First-principles data

compound  case  functional  remark  log10 of the rate constant of the reaction from the adsorbed state in s⁻¹ (250 °C)
bare Ru(0001) slab  reaction [C5HF6O2]* + RuO4 → [C5HF6O2]O2RuO2* at a full inhibitor layer of hexafluoroacetylacetone (enol) (bound by Hhfac → C5HO2F6* + ½ H2; 2.5 per nm²), 1.57 nm² cell, gas at 10 Pa  transition-state theory on rev-vdW-DF2//r2SCAN+rVV10  not checked against measurements; with estimated vibrations  1.7
amorphous Si3N4 bearing 4.3 fluorine atoms and 4.3 NH groups per square nanometer  reaction Mo(CO)6 → MoC6O6* (in which the surface's Si-N bond parts), 1.16 nm² cell, gas at 10 Pa  transition-state theory on HSE06-D3(BJ)//r2SCAN+rVV10  r2SCAN+rVV10 missed its lab check on sticking probabilities; its edge-sharing tetrahedra may be unusually reactive; one patch of a glass that a learned potential made; the slab has a lower form; with estimated vibrations  -6.6